Simulation summary

CuCdAlTe3 (space group I-42d); r²SCAN; energy of formation: -0.5 eV/atom
Zr$_{3}$Cu$_{3}$Sn$_{3}$H$_{2}$ (space group P-62m); r²SCAN; energy of formation: -0.4 eV/atom
Ag$_{3}$Au$_{4}$ (space group Immm); r2SCAN+rVV10; energy of formation: -0.1 eV/atom
SrIr$_{2}$O$_{6}$ (space group P-31m); r²SCAN; energy of formation: -1.4 eV/atom
Zn$_{16}$Hf$_{7}$RuO$_{32}$ (space group C2/m); r2SCANh; energy of formation: -2.4 eV/atom
TiW$_{12}$Mo$_{11}$O$_{48}$ (space group Cmmm); r2SCAN+U; energy of formation: -2.2 eV/atom
Li$_{7}$CuMg$_{48}$Sc$_{8}$O$_{64}$ (space group I4/mmm); r²SCAN; energy of formation: -3.0 eV/atom
Mn$_{2}$VAl (space group Fm-3m); r²SCAN; energy of formation: -0.4 eV/atom
ZnSnO2 (space group C2/m); r²SCAN; energy of formation: -1.4 eV/atom
LiMnB$_{2}$O$_{5}$ (space group P2$_{1}$/c); r2SCAN+U; energy of formation: -2.5 eV/atom
CdBe$_{2}$Se$_{3}$ (space group Cmc2$_{1}$); HSE; energy of formation: -0.8 eV/atom
Ca$_{2}$In (space group P6$_{3}$/mmc); r²SCAN; energy of formation: -0.4 eV/atom